Crystal & System & Theory & Remark & Initial-state chemical shift of the O 1s binding energy from its mean in the defect-free film [eV] & Initial-state chemical shift of the O 1s XPS binding energy from the same atom's defect-free value [eV] \\
\hline
amorphous InGaZnO4 & O atom (bonded to 2 In and 1 Ga; 3.38 Å from the defect) at an O vacancy holding one H (charge -1; as H on metal; the missing O was bonded to 1 In, 1 Ga and 1 Zn; nearest metals In at 1.6 Å, Ga at 1.7 Å, Zn at 2.5 Å, Zn at 2.7 Å and Ga at 3.7 Å) & r²SCAN & not checked against measurements; a learned potential made the glass; metals trap two of the electrons, and in HSE06 such forms are almost never as stable as charge +1; without the cell's charged background, about 0.2 eV higher per unit of positive charge; with the core hole its sign may differ & -0.05 & -0.31 \\
non-crystalline In–Ga–Zn oxide with [In]:[Ga]:[Zn] = 4:2:3 & O atom (bonded to 2 In and 2 Zn; 2.21 Å from the defect) at interstitial H (charge -1; as a hydroxyl; nearest metals Zn at 2.3 Å, Zn at 2.5 Å, Zn at 2.7 Å, In at 2.7 Å and In at 2.8 Å) & r²SCAN & not checked against measurements; a learned potential made the glass; it may ionize in a larger cell; metals trap two of the electrons, and in HSE06 such forms are almost never as stable as charge +1; without the cell's charged background, about 0.2 eV higher per unit of positive charge; with the core hole its sign may differ & -0.25 & 0.22 \\
non-crystalline In–Ga–Zn oxide with [In]:[Ga]:[Zn] = 3:1:2 & O atom (bonded to 3 In and 1 Zn; 3.77 Å from the defect) at an O vacancy (charge +2; the missing O was bonded to 4 In; nearest metals In at 2.0 Å, In at 2.3 Å, In at 2.4 Å, In at 2.4 Å and Ga at 3.3 Å) & r²SCAN & not checked against measurements; a learned potential made the glass; includes a lasting rearrangement of the glass; without the cell's charged background, about 0.2 eV higher per unit of positive charge; with the core hole its sign may differ & -0.02 & -0.04 \\
amorphous oxide of In and Ga in the atomic ratio 1:1 & O atom (bonded to 3 In and 1 Ga; 3.12 Å from the defect) at interstitial H (charge -1; as a hydroxyl; nearest metals Ga at 2.6 Å, In at 2.6 Å, In at 2.6 Å, In at 2.7 Å and In at 3.2 Å) & r²SCAN & not checked against measurements; a learned potential made the glass; it may ionize in a larger cell; metals trap two of the electrons, and in HSE06 such forms are almost never as stable as charge +1; without the cell's charged background, about 0.2 eV higher per unit of positive charge; with the core hole its sign may differ & 0.04 & -0.19 \\